First-principles data

Bi2SrTe4 (0001) (R-3m, no. 166) by r²SCAN+rVV10 -> ionization potential 5.88 eV
Ti4CN3 (Pm-3m), (100) surface by DFT (r2SCAN) -> surface energy 1.52 J/m²
Hg3TeSe2 (Cc) by HSE06+D3 -> net moment 0.00 μB per atom
ZnNa3Sb3 (20-1) (C2/m, no. 12) by RPBE (remark: relaxed again to a volume 10% larger than its try's) -> adsorption energy of H by RPBE 0.34 eV, adsorption energy of OH by RPBE 0.12 eV, adsorption energy of H less that of OH by RPBE 0.22 eV
C6H8N4 (Pna21, no. 33) by DFT (r2SCAN) -> shear modulus 6 GPa, Young's modulus 17 GPa
InCdAg3 (P21/m, no. 11) by DFT (r2SCAN) -> net moment 0.00 μB per atom
Co4Fe3Si (I4/mmm, no. 139) by DFT (r2SCAN) -> energy of formation -0.31 eV per atom
Ni4YSi (001) (Cmmm, no. 65), sites: 2 by RPA, on RPBE's structures -> adsorption energy of CO in the RPA -1.73 eV
ordered Cd0.25Zn0.75Te (P-43m, no. 215) by r²SCAN+rVV10 -> density 5.73 g/cm³, energy above competing phases 11 meV/atom, cohesive energy 2.57 eV/atom
InBiO4 (010) (Cmmm, no. 65) by DFT (r2SCAN) -> ionization potential 7.80 eV
SnLa2Se5 (Pbam, no. 55) by r²SCAN+rVV10 -> bulk modulus 71 GPa
BaCu3Se3 (Pm-3n) by r²SCAN+rVV10 -> elongation of the equilibrium shape 1, flatness of the equilibrium shape 1, mean surface energy of the equilibrium shape 0.495 J/m², formation energy of a 5 nm particle -0.712 eV per atom, sphericity of the equilibrium shape 0.94
BeSiP2 (I-42d) by a fit to the RPA's screening (on r²SCAN's bands) -> inverse range of the screening 1.28 Å⁻¹
InGa7Sb8 (F-43m), interstitial In by a hydrogen-like model (on r²SCAN+rVV10's band mass) (remark: a hydrogen-like estimate) -> defect's donor level by DD-RSH-CAM, below the conduction-band bottom 0.00 eV, defect's deepest level by DD-RSH-CAM, from the nearer band edge 0.00 eV
Y2PS (R-3m, no. 166) by r²SCAN+rVV10, for its lowest face -> surface energy 0.94 J/m², work function 2.74 eV
Co2BeB2 (P4/mbm) by DFT (r2SCAN) -> bulk modulus 269 GPa